First-principles data

When MgAs4Se8 (C2/m) is calculated with r2SCAN+D3(BJ), the average volume per atom is 25 Å³/atom.